Calculated properties

CoPtNi$_{2}$Si$_{4}$ (Pm, No. 6), +1% biaxial strain in the (010) plane by GFN1-xTB (tight binding) (remark: doubtful: it relaxed to a cell whose proportions differ from the given one's by over 8%) => energy relative to the unstrained cell 1.239 meV/atom, mean in-plane stress, positive in tension 1.302 GPa
silicon(IV) sulfide (SiS$_{2}$) (P2$_{1}$/c, No. 14), +1.5% biaxial strain in the (100) plane by revPBE+D3(BJ) => energy relative to the unstrained cell 2.574 meV/atom, mean in-plane stress, positive in tension 1.240 GPa
Hg$_{5}$S$_{3}$Se$_{2}$ (R3m, No. 160), -1% biaxial strain in the (0001) plane by MACE-MPA-0+D3(BJ) (machine-learned potential) => energy relative to the unstrained cell 1.291 meV/atom, mean in-plane stress, positive in tension -0.755 GPa
dilithium cuprate (Li$_{2}$CuO$_{2}$) (C2/c, No. 15), -1.5% uniaxial strain along [100], other dimensions held by SevenNet-0 (machine-learned potential) => energy relative to the unstrained cell 0.815 meV/atom, uniaxial stress, positive in tension -1.657 GPa
hcp elemental iron (P6$_{3}$/mmc, No. 194), -1.5% uniaxial strain along [11-20] by PET-OMAD-S (machine-learned potential) => energy relative to the unstrained cell 3.436 meV/atom, uniaxial stress, positive in tension -7.626 GPa
LiCuTi4S8 (F-43m), -1% uniaxial strain along [111] by PET-OMAD-S (machine-learned potential) => energy relative to the unstrained cell 0.489 meV/atom, uniaxial stress, positive in tension -0.872 GPa
rhombohedral bismuth iron oxide (R3c, No. 161), -4.5% biaxial strain in the (0001) plane by PBE (remark: not the ground state; doubtful) => energy relative to the unstrained cell 37.11 meV/atom
ditantalum pentoxide (Ta$_{2}$O$_{5}$) (Cm, No. 8), +2.25% shear strain between [001] and [010] by MACE-MPA-0 (machine-learned potential) => energy relative to the unstrained cell 1.029 meV/atom, shear stress 1.115 GPa
SiGe (R3m, No. 160), +0.5% biaxial strain in the (0001) plane by PBEsol => energy relative to the unstrained cell 0.634 meV/atom, mean in-plane stress, positive in tension 0.946 GPa
BeZnS$_{2}$ (P3m1, No. 156), +1.5% biaxial strain in the (0001) plane by MACE-MPA-0 (machine-learned potential) => energy relative to the unstrained cell 3.862 meV/atom, mean in-plane stress, positive in tension 2.335 GPa
Mg4CdZnO6 (P-3m1), +2% uniaxial strain along [11-20], other dimensions held by SevenNet-0 (machine-learned potential) => energy relative to the unstrained cell 3.217 meV/atom, uniaxial stress, positive in tension 4.912 GPa
CrSe2 (P63/mmc), +2% biaxial strain in the (0001) plane by r2SCAN+rVV10 => energy relative to the unstrained cell 9.693 meV/atom, mean in-plane stress, positive in tension 4.011 GPa